First-principles data

crystal; symmetry; case; functional; remark; result
InPd₆Sb; #187; Ga_In defect, 1 in 6; DFT (PBEsol); -; N(E) within ~0.4 eV of EF 0.471 states/eV per atom
NbNaRb₂OF₅; #107; S_F defect (4-fold site), 1 in 20; r2SCAN+D3(BJ); doubtful: the average over energy may be far from the value at the Fermi level itself, and can even change the other way; N(E) within ~0.4 eV of EF 0.274 states/eV per atom
ZnPdLa₂; #11; neutral Va_Zn defect, 32-atom cell; r2SCAN meta-GGA; -; N(E) within ~0.4 eV of EF 0.935 states/eV per atom
Al₁₂NiRu; #38; neutral Ruᵢ defect, 28-atom cell; WC; -; N(E) within ~0.4 eV of EF 0.386 states/eV per atom
Al₂Rh₃Fe; #123; Ni_Fe defect, 1 in 4; HSE06 hybrid DFT; -; "N(E) within ~0.4 eV of EF 0.136 states/eV per atom; electron spin polarization in an energy window around EF 1.71 %; total spin moment per cell 14.89 Bohr magnetons; maximum local spin moment 3.731 Bohr magnetons"
AlCuTi₂; #156; -; BEEF-vdW; -; N(E) within ~0.4 eV of EF 0.949 states/eV per atom
ZnRh₂Ir; #139; Pt_Ir defect, 1 in 8; DFT (PBEsol); -; N(E) within ~0.4 eV of EF 0.803 states/eV per atom
Sr4PtAg; P4/mmm; neutral Sr vacancy, 24-atom cell; DFT (PBEsol); -; N(E) within ~0.4 eV of EF 0.526 states/eV per atom
AuPt₃Ca₂Ge₄; #115; neutral Bᵢ defect, 30-atom cell; r2SCAN+SOC; -; N(E) within ~0.4 eV of EF 0.384 states/eV per atom
BaSi₂; #191; Au_Si defect, 12.5% Au; optB88-vdW; -; N(E) within ~0.4 eV of EF 0.426 states/eV per atom
TaMo3C4; Pm-3m; -; r2SCAN meta-GGA; -; N(E) within ~0.4 eV of EF 0.536 states/eV per atom
Zr₅S₂; #2; neutral Va_Zr defect (3-fold site), 28-atom cell; GFN1-xTB (tight binding); -; N(E) within ~0.4 eV of EF 3.046 states/eV per atom
α-Sr2VO4; I4/mmm; Pt substituting for V, 1 in 5; MS-B86bl; -; "N(E) within ~0.4 eV of EF 0.169 states/eV per atom; electron spin polarization in an energy window around EF 99.28 %; total spin moment per cell 4 Bohr magnetons; maximum local spin moment 0.977 Bohr magnetons"
CuMgAs; #156; neutral Va_Cu defect (10-fold site), 54-atom cell; DFT-LDA; doubtful: the average over energy may be far from the value at the Fermi level itself, and can even change the other way; N(E) within ~0.4 eV of EF 0.093 states/eV per atom
Ta₂Ti₈C₅; #2; neutral Va_Ta defect, 30-atom cell; r2SCAN+SOC; -; N(E) within ~0.4 eV of EF 0.591 states/eV per atom
VTi₆Sb₂; #189; Pb_Sb defect, 1 in 6; r2SCAN+rVV10; -; N(E) within ~0.4 eV of EF 0.952 states/eV per atom